Calculated properties

- monoclinic InGaZnO4 in P2/m, complex formed by a zinc-on-gallium antisite and an oxygen monovacancy (Zn_Ga–V_O), Ga and Zn ordered in rows, charge +1, on the O site with 2 Ga at 1.88 to 2.15 Å and 2 Zn at 1.97 Å, atom: Zn with 4 O at 1.92 to 2.13 Å, 2.2 Å from the defect: PBEsol ΔSCF on r²SCAN geometries (remark: such values missed their lab check, which had only other elements) ΔEB(Zn 2p) relative to the perfect crystal 1.08 eV